Calculated properties

| Formula | Space group | Method | Energy relative to the composition-weighted average of CdTe and MgTe in their F-43m forms [meV atom⁻¹] |
|---|---|---|---|
| tetragonal ordered Mg0.5Cd0.5Te | P-4m2, No. 115 | r²SCAN-L | 1.402 |